Computed values

Pb4SiGe5 (#8) was studied in GGA-PBEsol, where its E_form equals 0.2 eV/atom.
In4NP2As (Cm) was studied in GGA-PBEsol, where its E_form equals -0.1 eV/atom.
Within mBEEF, In3Al4P3As4 (#160) (remark: doubtful: it includes the strain energy of another functional's geometry) is found to have an E_form of -0.5 eV/atom.
Within GGA-PBEsol, Sc2N (#186) is found to have an E_form of -1.4 eV/atom.
Ga6N5P (P31m) was studied in PET-MAD-S 1.6+D3(BJ) (machine-learned potential), where its E_form equals -0.6 eV/atom.
SiGe5 (Imm2) was studied in HSE, where its E_form equals 0.0 eV/atom.
Within vdW-DF3-opt2, TiIrGe (#216) is found to have an E_form of -0.6 eV/atom.
SrAu2Al3 (#191) was studied in HSE, where its E_form equals -0.5 eV/atom.
La2Lu3ZrGa4 (C222) was studied in PET-OMAD-S (machine-learned potential), where its E_form equals -0.4 eV/atom.
Within DFT-LDA, Au2ZrCl6 (P-3m1) (remark: doubtful: it includes the strain energy of another functional's geometry) is found to have an E_form of -1.0 eV/atom.
Within r²SCAN, HfCoP (#189) is found to have an E_form of -1.0 eV/atom.
Within AM05, CaZnPH (#166) (remark: doubtful: it includes the strain energy of another functional's geometry) is found to have an E_form of -0.7 eV/atom.
Within MACE-MPA-0+D3(BJ) (machine-learned potential), Sc2SiGeSe6 (R3) is found to have an E_form of -1.1 eV/atom.
Measurements on ZnCO3 (R-3c) find a formation enthalpy of -818.9 kJ/mol, or -1.697 eV/atom (smithsonite, single crystal, 298 K). smithsonite (ZnCO3) (R-3c) was studied in r²SCAN, where its E_form equals -1.6 eV/atom.
BaMgPd2Zn2 (#164) was studied in AM05, where its E_form equals -0.5 eV/atom.
BiNbO4 (C2/c) was studied in SevenNet-0 (machine-learned potential), where its E_form equals -2.1 eV/atom.
Within r²SCAN, Ag5In (#155) is found to have an E_form of 0.0 eV/atom.
Within PET-OMAD-S (machine-learned potential), MgAg2SiSe4 (#31) is found to have an E_form of -0.5 eV/atom.
Within GGA-PBEsol, CaLaRh2 (Fm-3m) is found to have an E_form of -0.4 eV/atom.
Within optB86b-vdW, Sc4Bi2AsTe (#65) is found to have an E_form of -1.0 eV/atom.
Within GGA-PBEsol, LaLuCo2Si2 (#74) is found to have an E_form of -0.7 eV/atom.
Au2InO4 (#88) was studied in optB88-vdW (remark: doubtful: it includes the strain energy of another functional's geometry), where its E_form equals -0.7 eV/atom.
LaSc2In3Te6 (#8) was studied in r2SCAN+SOC, where its E_form equals -1.0 eV/atom.
Within GGA-PBEsol, ScPdNi4 (#216) is found to have an E_form of -0.4 eV/atom.